DFT results

| Formula | Space group | Method | Bulk modulus [GPa] |
|---|---|---|---|
| Ga₃Cu₂Y₃ | Cmcm, orthorhombic | r2SCAN | 83 |